Simulation summary

When a Ga atom (bonded to 4 O at 1.82 to 1.89 Å) in amorphous InGaZnO4 of low density (5.24 g/cm³) (defect-free, quenched sample 8) is calculated with r²SCAN (remark: such values missed their lab check; a learned potential made the glass), the ⁷¹Ga NMR quadrupolar coupling parameter C_Q is 11.2 MHz and the EFG asymmetry parameter η is 0.87. When a Ga atom (neighbours O at 1.81, 1.86, 1.88 and 1.96 Å; nearest metal Ga at 3.17 Å; 2.65 Å from the defect) at interstitial H (charge +1; as a hydroxyl; nearest metals Ga at 2.3 Å, Ga at 2.6 Å, Ga at 2.7 Å, Ga at 2.8 Å and Ga at 2.9 Å) in amorphous-phase Ga2O3 is calculated with r²SCAN (remark: such values missed their lab check; a learned potential made the glass; includes a lasting rearrangement of the glass), the ⁷¹Ga NMR quadrupolar coupling parameter C_Q is 24.3 MHz and the EFG asymmetry parameter η is 0.83.